Simulation summary

AlZnNi3Ca in P2/m (-1% uniaxial strain along [100]) was studied in PET-OMat-S (machine-learned potential), where its volume equals 15.0 Å³ per atom.

Pt3PdCo4 in I4/mmm was studied in MACE-MPA-0 (machine-learned potential), where its volume equals 13.5 Å³ per atom.

Within r2SCAN, Rh5Mg in R32 (-2.4% biaxial strain in the (0001) plane) is found to have a volume of 13.6 Å³ per atom.

In4NSb3 in Amm2 was studied in LDA, where its volume equals 28.2 Å³ per atom.